Computed values

We ran DFT-HSE06 on an O vacancy with added NH near the interface of amorphous HfO2 on amorphous In2O3 (2.0 Å into the amorphous HfO2 from interface 1) (remark: one site in one model; a metastable level; the passivant doesn't stay bonded at the defect; includes a wider rearrangement of the stack; this method missed its lab check) and found that its trap energy ET − EV for the +4/+3 transition, with respect to the a-In2O3 valence band is 1.94 eV and its trap energy ET − EV for the +3/+2 transition, with respect to the a-In2O3 valence band is 1.71 eV.